NiAg8In5 in Amm2, No. 38, external pressure of 5 GPa / r²SCAN / DOS within ~0.4 eV of E_F 0.314 states/eV per atom
Sr2CuNiO3Se in P4/nmm, No. 129 / PBEsol+SOC / DOS within ~0.4 eV of E_F 0.442 states/eV per atom / highest spin moment of any atom 0.805 μB / maximum on-site orbital magnetic moment (absolute value) 0.052 μB
C14H8CuAs6O2 in P-1, No. 2, external pressure of 3 GPa / r²SCAN / DOS within ~0.4 eV of E_F 0.092 states/eV per atom
RuPtAl2 in P4/mmm, No. 123, 67% unlike-species pairs, P4/mmm ordering / r²SCAN / DOS within ~0.4 eV of E_F 0.170 states/eV per atom
UCo2Ni2In in Imm2, No. 44 / HSE / DOS within ~0.4 eV of E_F 0.491 states/eV per atom
Ag2O in Pnma, No. 62 / BEEF-vdW / DOS within ~0.4 eV of E_F 0.238 states/eV per atom
AlBNSb in P3m1, at 6 GPa / rev-vdW-DF2 / DOS within ~0.4 eV of E_F 0.155 states/eV per atom
Ba3Sc2O7 in I4/mmm, No. 139 / r²SCAN (remark: doubtful: the average over energy may be far from the value at the Fermi level itself, and can even change the other way) / DOS within ~0.4 eV of E_F 0.954 states/eV per atom
Ag12Bi3Sn in P4/mmm, No. 123 / r²SCAN / DOS within ~0.4 eV of E_F 0.302 states/eV per atom
Ti12Cu3Ni in I4/mmm / optB88-vdW / DOS within ~0.4 eV of E_F 1.079 states/eV per atom
LaY3Ag4O4 in I4mm, -1% biaxial strain in the (100) plane / r²SCAN / DOS within ~0.4 eV of E_F 0.196 states/eV per atom / strain energy 2.124 meV per atom / ⟨σ_∥⟩ (tension positive) -1.664 GPa
MoAu4 in C2/m, No. 12, +2% biaxial strain parallel to (010) / r²SCAN / DOS within ~0.4 eV of E_F 0.530 states/eV per atom / highest spin moment of any atom 2.217 μB
Fe6Cu3PdRu2 in P4/mmm, No. 123, in the unit cell of Fe6Cu3PdNi2 / r²SCAN / DOS within ~0.4 eV of E_F 0.728 states/eV per atom / DOS spin polarization near E_F -34.41 % / highest spin moment of any atom 3.064 μB
C6GeSi5 in P3m1, No. 156 / r²SCAN / DOS within ~0.4 eV of E_F 0.108 states/eV per atom
ordered Al1.25Ga0.75NAs in Cm, No. 8 / GGA-PBEsol / DOS within ~0.4 eV of E_F 0.198 states/eV per atom
Ba2Nb5O9 in P4/mmm, No. 123, +2.25% biaxial strain parallel to (100) / HSE / DOS within ~0.4 eV of E_F 0.114 states/eV per atom / strain energy 16.68 meV per atom / ⟨σ_∥⟩ (tension positive) 8.437 GPa
NbSe2 in P63/mmc, -1% biaxial strain in the (0001) plane / v2-sregTM / DOS within ~0.4 eV of E_F 0.603 states/eV per atom
Ni5Cu7 in P3m1, No. 156, external pressure of 1.5 GPa / GGA-PBEsol / DOS within ~0.4 eV of E_F 0.936 states/eV per atom / DOS spin polarization near E_F -33.16 % / highest spin moment of any atom 0.444 μB
Sc8Co4SnSb3 in Cm, No. 8 / HSE / DOS within ~0.4 eV of E_F 0.213 states/eV per atom
Co4Ga in I4/m, No. 87, spin-restricted / GGA-PBEsol / DOS within ~0.4 eV of E_F 1.706 states/eV per atom / E − E(FM start) 62.92 meV per Co atom
MgIn7La4Pt2Li2 in P1, -1% biaxial strain in the (001) plane / GGA-PBEsol / DOS within ~0.4 eV of E_F 0.620 states/eV per atom / strain energy 1.537 meV per atom / ⟨σ_∥⟩ (tension positive) -1.101 GPa
FeAu2In in Pmmm, +1.5% uniaxial strain along [100] / BEEF-vdW / DOS within ~0.4 eV of E_F 0.613 states/eV per atom / highest spin moment of any atom 2.596 μB
PuAl3 in Pm-3m, No. 221, +4.5% equibiaxial strain in (001), other strain components zero / WC / DOS within ~0.4 eV of E_F 1.192 states/eV per atom / highest spin moment of any atom 5.007 μB
Ge3Si6C5 in R3m, No. 160 / DFT-LDA / DOS within ~0.4 eV of E_F 0.259 states/eV per atom